DFT results

Task: estimate the LDA result for InAl3As4 [P-43m].
Answer: volume per atom 23.6 Å3/atom

Task: estimate the PBEsol result for BInN₂ [I-42d, No. 122].
Answer: computed bandgap energy 1.87 eV